Calculated properties

r2SCAN+rVV10 shifted to the HSE06 gap predicts that BaAuCmSe$_3$ [Cmcm] has a n$_a$(589 nm) of 3.10, a refractive index along the b axis at 589 nm of 2.96 and a refractive index at 589 nm for light polarized along c of 3.08.
r2SCAN shifted to the HSE06 gap gives Ta$_2$AmO$_7$ [C2/m] a n(589 nm) at 48° from c of 2.39, a refractive index at 589 nm in a direction 41° from the a axis of 2.70 and a refractive index along the b axis at 589 nm of 2.93.
r2SCAN shifted to the HSE06 gap predicts that 6H-perovskite Ir$_2$Ba$_3$NaO$_9$ has a real part of the refractive index at 589 nm with the electric field perpendicular to c of 2.40 and a refractive index at 589 nm for light polarized along c of 1.84.
r2SCAN+rVV10 shifted to the HSE06 gap predicts that MgAgYTe$_3$ [P2$_1$/m] has a refractive index along the b axis at 589 nm of 3.76, a refractive index at 589 nm in a direction 36° from the a axis of 3.79 and a n(589 nm) at 22° from c of 3.90.
r2SCAN+rVV10 shifted to the HSE06 gap gives NpTlNaS$_3$ [P2$_1$/m] a n(589 nm) at 21° from c of 2.76, a refractive index at 589 nm in a direction 25° from the a axis of 2.89 and a refractive index along the b axis at 589 nm of 3.00.
r2SCAN shifted to the HSE06 gap with spin–orbit coupling predicts that BeZnTe$_2$ [P$\bar{4}$m2] has a real part of the refractive index at 589 nm with the electric field perpendicular to c of 2.88 and a refractive index at 589 nm for light polarized along c of 2.90.
r2SCAN shifted to the HSE06 gap gives MgZrS$_3$O$_{12}$ [R3c] a real part of the refractive index at 589 nm with the electric field perpendicular to c of 1.61 and a refractive index at 589 nm for light polarized along c of 1.60.
r2SCAN+rVV10 shifted to the HSE06 gap gives C$_9$H$_{12}$N$_4$S [P$\bar{1}$] a refractive index at 589 nm in a direction 19° from the a axis of 1.60, a n(589 nm) at 43° from c of 1.99 and a refractive index at 589 nm in a direction 47° from the b axis of 2.33.
r2SCAN shifted to the HSE06 gap gives AlGaBeSe$_4$ [I$\bar{4}$] a real part of the refractive index at 589 nm with the electric field perpendicular to c of 2.58 and a refractive index at 589 nm for light polarized along c of 2.63.
r2SCAN+rVV10 shifted to the HSE06 gap gives C$_{17}$H$_{16}$N$_2$O [P1] a n(589 nm) at 42° from c of 1.75, a refractive index at 589 nm in a direction 30° from the a axis of 1.80 and a refractive index at 589 nm in a direction 47° from the b axis of 1.90.
r2SCAN+rVV10 shifted to the HSE06 gap predicts that C7H9N3O4 [P-1] has a refractive index at 589 nm in a direction 24° from the a axis of 1.53, a refractive index at 589 nm in a direction 27° from the b axis of 1.91 and a n(589 nm) at 17° from c of 2.47.
r2SCAN shifted to the HSE06 gap gives TaO$_5$As [P4/n] a real part of the refractive index at 589 nm with the electric field perpendicular to c of 1.94 and a refractive index at 589 nm for light polarized along c of 2.05.
r2SCAN+rVV10 shifted to the HSE06 gap predicts that KBrCl3 [P1] has a n(589 nm) at 37° from c of 1.60, a refractive index at 589 nm in a direction 47° from the b axis of 2.06 and a refractive index at 589 nm in a direction 50° from the b axis of 2.42.
r2SCAN+rVV10 shifted to the HSE06 gap predicts that AmCuCl$_6$ [C2/m] has a refractive index along the b axis at 589 nm of 2.42, a n(589 nm) at 53° from c of 2.53 and a refractive index at 589 nm in a direction 34° from the a axis of 5.02.
r2SCAN shifted to the HSE06 gap with spin–orbit coupling predicts that Bi(HF)(BF4)2F [P21/m] has a refractive index at 589 nm in a direction 12° from the a axis of 1.52, a refractive index along the b axis at 589 nm of 1.53 and a n(589 nm) at 34° from c of 1.53.
r2SCAN shifted to the HSE06 gap predicts that Y2BiPuO8 [Cmmm] has a n$_a$(589 nm) of 3.00, a refractive index along the b axis at 589 nm of 2.35 and a refractive index at 589 nm for light polarized along c of 2.15.